Task: estimate the r2SCAN shifted to the HSE06 gap+SOC result for rhombohedral Pb₂SeI₂ (R3̄m).
Answer: refractive index at 589 nm (across c) 4.30 and refractive index at 589 nm (along c) 3.97

Q: What does r2SCAN+rVV10 shifted to the HSE06 gap give for triclinic C₁₄H₁₇N₅O (P1̄)?
A: The refractive index at 589 nm (at 34° from b) is 1.55, the refractive index at 589 nm (at 46° from c) is 1.89 and the refractive index at 589 nm (at 44° from c) is 2.15.